{"formula": "In2AsBi", "sg": "P4mm", "case": "atomically thin sheet, 3-layer", "xc": "r²SCAN", "near-Fermi-level density of states (DOS, window half-width ≈ 0.2 eV) [states/eV per atom]": 0.236}